We ran RPBE//rev-vdW-DF2 on the reaction Cu(P(CH3)3)(acac)* → Cu(CH3C(O)CHC(CH2)O)(P(CH3)3)* + H* on Al/Cu-terminated θ-CuAl2(101) (acac: acetylacetonate) (remark: this method puts whole depositions too far uphill) and found that its ΔE_rxn (species adsorbed separately) is 0.21 eV. We ran DD-PBE0 on HSE06 geometries on the K–Ga complex (K_i–Ga_Si) in quartz (SiO2) [P3221] (charge +1, spin 1/2, about C1 symmetry, nucleus: Si with 4 O at 1.60 to 1.62 Å, 3.53 Å from the atom with the most spin) (remark: HSE06, which gave the structure, may spread the hole too far) and found that its local spin population from Voronoi analysis is -0.001 electrons. We ran r²SCAN with HSE06 band edges on Rh incorporated on the Be sublattice (Rh_Be) in α-BeO (remark: such peaks were too low in GaN) and found that its free-to-bound emission peak (radiative hole capture, initial q = -1) is 4.45 eV. We ran PW6B95-D3(BJ)//ωB97X-D3(BJ) on the gas-phase abstraction Al(CH3)2Cl + NH2 → Al(CH2)(CH3)Cl + NH3 and found that its ΔrH(298 K) is -32.0 kJ mol⁻¹. When gas-phase SiH2Cl2 activation by RhH(PF3)3 through oxidative addition to yield RhH(SiH2Cl)Cl(PF3)3 is calculated with ωB97X-D3(BJ), the ΔS‡ (298 K, 1 bar, singlet path, vs. separated reactants) is -200.2 J/(mol K) and the ΔE_ZPE (singlet TS minus separated reactants) is 6.0 kJ mol⁻¹. When the S interstitial (S_i) in N1 Ti2 [P42/mnm] (S on the N site with the host atom pushed off it, p(S2) = 1 bar, assuming no compound formation) is calculated with r²SCAN+rVV10 on rescaled r²SCAN geometries (remark: not checked against measurements; the lowest interstitial has a host atom off its site, which may take a high barrier to reach; in the undisturbed crystal it would dissolve less, bind to vacancies more strongly and perhaps move faster; beyond the dilute limit, so only a formal value), the common logarithm of the equilibrium S-to-host atom ratio in solid solution at 100 °C is 7.2, the common logarithm of the equilibrium S-to-host atom ratio in solid solution at 400 °C is 1.8 and the common logarithm of the equilibrium S-to-host atom ratio in solid solution at 800 °C is -0.6. We ran harmonic transition-state theory on r²SCAN+rVV10//rev-vdW-DF2 on Rh(hfac)(CO)2* → Rh(hfac)(CO)* + CO* on Rh(111) + 7.6 H/nm² (1.57 nm² cell, hfac: hexafluoroacetylacetonate) (remark: the same calculation in rev-vdW-DF2 missed its lab check on clean surfaces' barriers; the barrier may be too high, as the path starts above the reactants' lowest state; the slab's lower magnetic state isn't used; may be too fast, as any rise to the separated fragments isn't counted) and found that its decadic logarithm of the forward rate coefficient in s⁻¹ at 200 °C is 9.7, its decadic logarithm of the forward rate coefficient in s⁻¹ at 300 °C is 10.2, its decadic logarithm of the forward rate coefficient in s⁻¹ at 400 °C is 10.5 and its log10 of the reactive sticking probability at 300 °C, assuming no blocking by the layer is 0.0. When aqueous [Fe(C10H12N2O8)]²⁻ (distorted octahedral, quintet, ligand bound by 2 amine N and 4 carboxyl O; ligand, in any protonation state: ethylenediaminetetraacetate) is calculated with ωB97M-V/SMD//B3LYP-D4 with no outer waters, the minimum Wiberg bond order between Fe and a carboxyl O of the ligand is 0.16, the max WBI(Fe–O_carboxyl) is 0.20 and the WBI(Fe–N_amine) is 0.14. When substitutional Pd on one Si site 5.1 Å below the Si-terminated PtSi(011) surface (b < a < c setting) is calculated with rev-vdW-DF2 (remark: this method missed its lab check on pure metals), the substitution energy E_sub (Pd on the Si site, elemental solid reference states) is 0.94 eV. When NbI5(ads) → NbI4(ads) + I(ads) on NbSi2(10-12) (Si termination, Cl precoverage 7.8 nm⁻²) (cell cross-section 1.53 nm^2) is calculated with rev-vdW-DF2 (remark: this method missed its lab check on clean surfaces' barriers; the layer has a lower arrangement that the search missed; the surface itself rearranges; counts from the reactant's rearranged layer; the top may be too high, as its layer is in a higher form than the reactant's; any barrier to entering the layer is left out; no saddle, as the path falls straight to the products), the apparent activation energy along the proposed path, relative to the reactant in the gas phase is -0.48 eV. When substitutional C on the Si site at a pure-edge threading dislocation (b = a) in C1 Si1 [P63mc] (4H polytype, b = 1/3⟨11-20⟩, line direction [0001], slip plane (1-100), lowest-energy core found, defect spacing 10.1 Å along the line) is calculated with HSE06 on r²SCAN geometries (remark: not checked against measurements), the lowest-formation-energy charge state in the dislocation core, EF at midgap is 0.00 e and the most stable charge state in the bulk with the Fermi level at mid-gap is 0.00 e. We ran ωB97M-V//ωB97X-D3(BJ) on the gas-phase dissociation ScCl3(thf)⁻ → ScCl2(thf)⁻ (as loosely held pieces) + Cl (thf: tetrahydrofuran) (remark: not checked against measurements; spin-contaminated) and found that its dissociation energy at 0 K is 5.61 eV. When the S interstitial (S_i) in Si2 Ti1 [Cmcm] (another low-energy site, S with 3 Si and 2 Ti neighbors, 1.36 Å from the nearest ideal Si lattice position) is calculated with r2SCAN, the shortest S-Si interatomic distance is 2.03 Å and the shortest S-Ti interatomic distance is 2.23 Å. We ran r²SCAN+rVV10 on the etch step (*NH)2(*O)Si(OH) + HF(g) + H2O(g) → (*NH)(*O)SiF(OH) + *NH2 + H2O(g) (HF breaking the Si-N back bond, with H2O as the proton's relay) on amorphous Si2N2O surface with 1.7 NH2/nm², 3.4 OH/nm² and 3.4 NH/nm² (1.18 nm² slab cell, reaction at the Si with starting bonds of 1.62 and 1.66 Å to O and 1.70 and 1.73 Å to N, of which the 1.73 Å one is cleaved) (remark: this method missed its lab check on barriers; a higher saddle may lie on the way; its edge-sharing tetrahedra may be unusually reactive; one patch of a glass that a learned potential made; one site of one small amorphous model; the surface is metastable, as it has a lower form) and found that its energy barrier from the adsorbed reactants to the transition state is 1.27 eV. When an O atom (bonded to Ru) of intact adsorbed RuO4 on Al(111) (clean surface) (surface coverage 0.91 nm⁻²) is calculated with r²SCAN ΔSCF on r²SCAN+rVV10 geometries (remark: its lab check passed, but had no case like this; at best metastable, as a reacted form is lower; a charge-transfer final state, so the main line may lie higher), the O 1s BE (vs. EF, one-point calibration to experiment) is 529.61 eV. We ran ωB97M-V//ωB97X-D3(BJ) on gaseous CoCp(CO)(OH2) (name: aqua(carbonyl)(cyclopentadienyl)cobalt) (remark: spin-contaminated) and found that its Co 3d component of the MO hosting the attached electron after dissociation of the anion is 68 %, its Co 4s component of the MO hosting the attached electron after dissociation of the anion is 20 %, its C 2p component of the MO hosting the attached electron after dissociation of the anion is 4 % and its square root of the mean-square radius of the fragmented anion's excess-electron orbital is 1.3 Å.